Computed values

At the HSE06 + spin-orbit coupling level, electron carriers in GaNbO₄ [I-4, tetragonal] shows a peak relaxation-time-normalized power factor at 300 K with S at least 100 μV K⁻¹ in absolute value of 7.6 ×10¹⁰ W/(m K² s). According to r²SCAN + spin-orbit coupling, holes in Bi2TeI [R-3m] (remark: The undoped crystal's own electrons and holes change the coefficient by 10 μV/K or more up to 10²⁰ per cm³ at 300 K, up to 10²⁰ at 600 K and up to 10²¹ at 900 K, and the second set's often at heavier doping and lower temperature too. Those values, of which some even have their sign reversed, hang on the overlap, and on giving electrons and holes the same relaxation time. r2SCAN can close a real gap. HSE06 gives these bands no gap) has a peak thermoelectric power factor per relaxation time at 300 K of 5.4 ×10¹⁰ W/(m K² s), a peak thermoelectric power factor per relaxation time at 600 K of 4.2 ×10¹⁰ W/(m K² s) and a peak thermoelectric power factor per relaxation time at 900 K of 5.2 ×10¹⁰ W/(m K² s). At the HSE06 + spin-orbit coupling level, electron carriers in NaYO₂ [C2/c, monoclinic] shows a peak thermoelectric power factor per relaxation time at 300 K of 11 ×10¹⁰ W/(m K² s), a peak thermoelectric power factor per relaxation time at 600 K of 36 ×10¹⁰ W/(m K² s) and a peak thermoelectric power factor per relaxation time at 900 K of 63 ×10¹⁰ W/(m K² s). According to HSE06 + spin-orbit coupling, holes in Bi2MgTe4 [R-3m] has a peak thermoelectric power factor per relaxation time at 600 K of 36 ×10¹⁰ W/(m K² s) and a peak thermoelectric power factor per relaxation time at 900 K of 59 ×10¹⁰ W/(m K² s). According to r²SCAN + spin-orbit coupling, holes in SnN2S2 [C2/m] has a peak thermoelectric power factor per relaxation time at 300 K of 43 ×10¹⁰ W/(m K² s), a peak thermoelectric power factor per relaxation time at 600 K of 59 ×10¹⁰ W/(m K² s) and a peak thermoelectric power factor per relaxation time at 900 K of 67 ×10¹⁰ W/(m K² s). According to HSE06 + spin-orbit coupling, electron carriers in Bi₃InSe₆ [R3m, rhombohedral] has a peak relaxation-time-normalized power factor at 900 K with S at least 100 μV K⁻¹ in absolute value of 6.8 ×10¹⁰ W/(m K² s). According to r²SCAN + spin-orbit coupling, positive charge carriers (holes) in Ba₃ScTe₅ [P6₃/mcm, hexagonal] (remark: The undoped crystal's own electrons and holes change the coefficient by 10 μV/K or more up to 10²⁰ per cm³ at 300 K, up to 10²¹ at 600 K and up to 10²¹ at 900 K, and the second set's often at heavier doping and lower temperature too. Those values, of which some even have their sign reversed, hang on the overlap, and on giving electrons and holes the same relaxation time. r2SCAN can close a real gap. HSE06 gives these bands no gap) has a peak thermoelectric power factor per relaxation time at 900 K of 0.13 ×10¹⁰ W/(m K² s). At the HSE06 + spin-orbit coupling level, positive charge carriers (holes) in LiB₆C [Amm2, orthorhombic] shows a peak thermoelectric power factor per relaxation time at 300 K of 17 ×10¹⁰ W/(m K² s), a peak thermoelectric power factor per relaxation time at 600 K of 49 ×10¹⁰ W/(m K² s) and a peak thermoelectric power factor per relaxation time at 900 K of 82 ×10¹⁰ W/(m K² s). According to r²SCAN + spin-orbit coupling, holes in Ca2VN3 [C2/c] has a peak thermoelectric power factor per relaxation time at 900 K of 32 ×10¹⁰ W/(m K² s). At the r²SCAN + spin-orbit coupling level, positive charge carriers (holes) in BiSb₃Te₆ [R-3m, rhombohedral] (remark: The undoped crystal's own electrons and holes change the coefficient by 10 μV/K or more up to 10¹⁸ per cm³ at 300 K, up to 10¹⁹ at 600 K and up to 10²⁰ at 900 K, and the second set's often at heavier doping and lower temperature too. Those values hang on the gap, and on giving electrons and holes the same relaxation time. r2SCAN usually makes a gap too narrow. HSE06 gives these bands a gap of 0.14 eV) shows a peak thermoelectric power factor per relaxation time at 900 K of 57 ×10¹⁰ W/(m K² s). According to HSE06 + spin-orbit coupling, holes in Zr2N2S [P63/mmc] has a peak thermoelectric power factor per relaxation time at 900 K of 13 ×10¹⁰ W/(m K² s). At the r²SCAN + spin-orbit coupling level, electrons in YSe2 [P21/c] (remark: The undoped crystal's own electrons and holes change the coefficient by 10 μV/K or more up to 10¹⁸ per cm³ at 300 K, up to 10¹⁹ at 600 K and up to 10²⁰ at 900 K, and the second set's often at heavier doping and lower temperature too. Those values, of which some even have their sign reversed, hang on the gap, and on giving electrons and holes the same relaxation time. r2SCAN usually makes a gap too narrow. HSE06 gives these bands a gap of 0.54 eV) shows a peak thermoelectric power factor per relaxation time at 600 K of 24 ×10¹⁰ W/(m K² s) and a peak thermoelectric power factor per relaxation time at 900 K of 42 ×10¹⁰ W/(m K² s). According to HSE06 + spin-orbit coupling, electron carriers in Ba₃YInS₆ [R-3c, rhombohedral] has a peak relaxation-time-normalized power factor at 300 K with S at least 100 μV K⁻¹ in absolute value of 9.1 ×10¹⁰ W/(m K² s). According to HSE06 + spin-orbit coupling, electrons in Y3CuGeS7 [P63] has a peak relaxation-time-normalized power factor at 300 K with S at least 100 μV K⁻¹ in absolute value of 18 ×10¹⁰ W/(m K² s). According to HSE06 + spin-orbit coupling, electrons in Cu2O [P21/m] has a peak thermoelectric power factor per relaxation time at 300 K of 2.1 ×10¹⁰ W/(m K² s), a peak thermoelectric power factor per relaxation time at 600 K of 5.7 ×10¹⁰ W/(m K² s) and a peak thermoelectric power factor per relaxation time at 900 K of 9.9 ×10¹⁰ W/(m K² s). At the HSE06 + spin-orbit coupling level, holes in Cu2MgSiSe4 [I-42m] shows a peak relaxation-time-normalized power factor at 300 K with S at least 100 μV K⁻¹ in absolute value of 9.7 ×10¹⁰ W/(m K² s). According to HSE06 + spin-orbit coupling, positive charge carriers (holes) in Li₂SnS₃ [C2/c, monoclinic] has a peak thermoelectric power factor per relaxation time at 300 K of 41 ×10¹⁰ W/(m K² s), a peak thermoelectric power factor per relaxation time at 600 K of 75 ×10¹⁰ W/(m K² s) and a peak thermoelectric power factor per relaxation time at 900 K of 95 ×10¹⁰ W/(m K² s). According to HSE06 + spin-orbit coupling, holes in BaGaAlS4 [P4/nbm] has a peak thermoelectric power factor per relaxation time at 300 K of 13 ×10¹⁰ W/(m K² s), a peak thermoelectric power factor per relaxation time at 600 K of 25 ×10¹⁰ W/(m K² s) and a peak thermoelectric power factor per relaxation time at 900 K of 33 ×10¹⁰ W/(m K² s). At the r²SCAN + spin-orbit coupling level, positive charge carriers (holes) in ordered ZnSe₀.₂S₀.₈ [P3m1, trigonal] shows a peak thermoelectric power factor per relaxation time at 300 K of 2.3 ×10¹⁰ W/(m K² s), a peak thermoelectric power factor per relaxation time at 600 K of 7.8 ×10¹⁰ W/(m K² s) and a peak thermoelectric power factor per relaxation time at 900 K of 14 ×10¹⁰ W/(m K² s). At the HSE06 + spin-orbit coupling level, holes in GaAlTe2 [P-6m2] shows a peak thermoelectric power factor per relaxation time at 900 K of 16 ×10¹⁰ W/(m K² s). According to r²SCAN + spin-orbit coupling, positive charge carriers (holes) in LiAlSe₂ [Pna2₁, orthorhombic] has a peak thermoelectric power factor per relaxation time at 900 K of 19 ×10¹⁰ W/(m K² s). According to HSE06 + spin-orbit coupling, electron carriers in WSe₂ [P6₃mc, hexagonal] has a peak thermoelectric power factor per relaxation time at 300 K of 14 ×10¹⁰ W/(m K² s), a peak thermoelectric power factor per relaxation time at 600 K of 50 ×10¹⁰ W/(m K² s) and a peak thermoelectric power factor per relaxation time at 900 K of 86 ×10¹⁰ W/(m K² s). At the HSE06 + spin-orbit coupling level, positive charge carriers (holes) in zircon-type LuVO₄ [I4₁/amd, tetragonal] shows a peak thermoelectric power factor per relaxation time at 300 K of 13 ×10¹⁰ W/(m K² s), a peak thermoelectric power factor per relaxation time at 600 K of 33 ×10¹⁰ W/(m K² s) and a peak thermoelectric power factor per relaxation time at 900 K of 47 ×10¹⁰ W/(m K² s). At the HSE06 + spin-orbit coupling level, positive charge carriers (holes) in FeSn₂(CN)₆ [P-3, trigonal] shows a peak thermoelectric power factor per relaxation time at 300 K of 20 ×10¹⁰ W/(m K² s), a peak thermoelectric power factor per relaxation time at 600 K of 36 ×10¹⁰ W/(m K² s) and a peak thermoelectric power factor per relaxation time at 900 K of 41 ×10¹⁰ W/(m K² s). At the r²SCAN + spin-orbit coupling level, positive charge carriers (holes) in HfTe₅ [Cmcm, orthorhombic] (remark: The undoped crystal's own electrons and holes change the coefficient by 10 μV/K or more up to 10¹⁹ per cm³ at 300 K, up to 10²⁰ at 600 K and up to 10²⁰ at 900 K, and the second set's often at heavier doping and lower temperature too. Those values, of which some even have their sign reversed, hang on the overlap, and on giving electrons and holes the same relaxation time. r2SCAN can close a real gap. HSE06 gives these bands a gap of 0.06 eV) shows a peak relaxation-time-normalized power factor at 300 K with S at least 100 μV K⁻¹ in absolute value of 8.2 ×10¹⁰ W/(m K² s) and a peak relaxation-time-normalized power factor at 600 K with S at least 100 μV K⁻¹ in absolute value of 27 ×10¹⁰ W/(m K² s). At the r²SCAN + spin-orbit coupling level, positive charge carriers (holes) in barite-type BaSeO₄ (remark: The holes are so heavy that they may hop rather than move in bands, which the calculation assumes) shows a peak thermoelectric power factor per relaxation time at 900 K of 14 ×10¹⁰ W/(m K² s). At the HSE06 + spin-orbit coupling level, positive charge carriers (holes) in Na₂TeO₄ [Pbcn, orthorhombic] (remark: The holes are so heavy that they may hop rather than move in bands, which the calculation assumes) shows a peak thermoelectric power factor per relaxation time at 300 K of 7.3 ×10¹⁰ W/(m K² s), a peak thermoelectric power factor per relaxation time at 600 K of 8.0 ×10¹⁰ W/(m K² s) and a peak thermoelectric power factor per relaxation time at 900 K of 6.5 ×10¹⁰ W/(m K² s). According to HSE06 + spin-orbit coupling, holes in WMo2Se2S4 [P3m1] has a peak relaxation-time-normalized power factor at 600 K with S at least 100 μV K⁻¹ in absolute value of 12 ×10¹⁰ W/(m K² s). At the HSE06 + spin-orbit coupling level, electrons in HgCd2O3 [Imm2] shows a peak thermoelectric power factor per relaxation time at 300 K of 0.99 ×10¹⁰ W/(m K² s). At the r²SCAN + spin-orbit coupling level, electron carriers in Mg(HSeO₃)₂ [P2₁/c, monoclinic] shows a peak thermoelectric power factor per relaxation time at 300 K of 6.2 ×10¹⁰ W/(m K² s), a peak thermoelectric power factor per relaxation time at 600 K of 15 ×10¹⁰ W/(m K² s) and a peak thermoelectric power factor per relaxation time at 900 K of 22 ×10¹⁰ W/(m K² s). At the r²SCAN + spin-orbit coupling level, electrons in Ba5Sn3 [I4/mcm] (remark: The undoped crystal's own electrons and holes change the coefficient by 10 μV/K or more up to 10²⁰ per cm³ at 300 K, up to 10²¹ at 600 K and up to 10²¹ at 900 K, and the second set's often at heavier doping and lower temperature too. Those values, of which some even have their sign reversed, hang on the overlap, and on giving electrons and holes the same relaxation time. r2SCAN can close a real gap. HSE06 gives these bands no gap) shows a peak thermoelectric power factor per relaxation time at 900 K of 3.4 ×10¹⁰ W/(m K² s). According to r²SCAN + spin-orbit coupling, electrons in MgS [R3m] has a peak relaxation-time-normalized power factor at 600 K with S at least 100 μV K⁻¹ in absolute value of 7.2 ×10¹⁰ W/(m K² s) and a peak relaxation-time-normalized power factor at 900 K with S at least 100 μV K⁻¹ in absolute value of 30 ×10¹⁰ W/(m K² s).